rev-vdW-DF2 gives adsorbed CCCCC on Al-terminated RuAl(100) a nearest surface Al distance from adsorbate C of 2.10 angstrom and a maximum C-C bond length within the adsorbate of 1.38 angstrom.